Simulation summary

formula; functional; result
O2 on the bare Ir(111) surface; r2SCAN (our DFT code); "activation barrier for dissociation of O2 0.00 eV; dissociative chemisorption energy ΔE_diss of O2 -3.59 eV; work function before O2 adsorption 5.48 eV"
O2/Pd(111) with 3/8 ML coadsorbed oxygen (beside the pair); the mean of r2SCAN and BEEF-vdW; "activation barrier for dissociation of O2 1.2 eV; dissociative chemisorption energy ΔE_diss of O2 0.10 eV; work function before O2 adsorption 6.20 eV"
O2 on a monolayer of Ru on Re(0001), with oxygen at 3/4 ML; BEEF-vdW (VASP, free layers: 2, k points: 12, layers: 4); "activation barrier for dissociation of O2 0.40 eV; dissociative chemisorption energy ΔE_diss of O2 -2.98 eV; work function before O2 adsorption 6.55 eV"
O2 on O-covered Os(0001) (θO = 1/4 ML); BEEF-vdW (VASP, free layers: 2, k points: 12, layers: 4); "activation barrier for dissociation of O2 0.00 eV; dissociative chemisorption energy ΔE_diss of O2 -3.80 eV; work function before O2 adsorption 5.58 eV"
O2 on the bare Pt(111) surface; r2SCAN (VASP); "activation barrier for dissociation of O2 0.00 eV; dissociative chemisorption energy ΔE_diss of O2 -2.33 eV; work function before O2 adsorption 5.79 eV"
O2 on Nb(110), with oxygen at 1/4 ML; r2SCAN (our DFT code); "activation barrier for dissociation of O2 0.00 eV; dissociative chemisorption energy ΔE_diss of O2 -9.82 eV; work function before O2 adsorption 4.38 eV"
O2/Mo(110) with 3/8 ML coadsorbed oxygen (distant from the pair); r2SCAN (our DFT code, free layers: 2, k points: 12, layers: 4, vacuum ang: 18); "activation barrier for dissociation of O2 0.00 eV; dissociative chemisorption energy ΔE_diss of O2 -7.71 eV; work function before O2 adsorption 4.90 eV"
O2 on O-covered Ta(110) (θO = 1/2 ML); BEEF-vdW (VASP); "activation barrier for dissociation of O2 0.00 eV; dissociative chemisorption energy ΔE_diss of O2 -8.17 eV; work function before O2 adsorption 5.10 eV"
O2 on O-covered V(110) (θO = 1/2 ML); BEEF-vdW (VASP); "activation barrier for dissociation of O2 0.00 eV; dissociative chemisorption energy ΔE_diss of O2 -7.60 eV; work function before O2 adsorption 5.58 eV"
O2 on Rh(111), with oxygen at 3/4 ML; BEEF-vdW (Quantum ESPRESSO, free layers: 2, k points: 12, layers: 4); "activation barrier for dissociation of O2 1.25 eV; dissociative chemisorption energy ΔE_diss of O2 -0.89 eV; work function before O2 adsorption 6.86 eV"
O2 on O-covered Re(0001) (θO = 1/4 ML); HSE06 (our DFT code); "activation barrier for dissociation of O2 0.04 eV; dissociative chemisorption energy ΔE_diss of O2 -7.27 eV"
O2 on a monolayer of Rh on Ir(111), with oxygen at 3/4 ML; r2SCAN (our DFT code); "activation barrier for dissociation of O2 1.04 eV; dissociative chemisorption energy ΔE_diss of O2 -1.77 eV; work function before O2 adsorption 6.65 eV"
O2 on Co(0001), bare; r2SCAN (our DFT code, free layers: 2, k points: 16, layers: 6); "activation barrier for dissociation of O2 0.00 eV; dissociative chemisorption energy ΔE_diss of O2 -5.27 eV; work function before O2 adsorption 4.99 eV"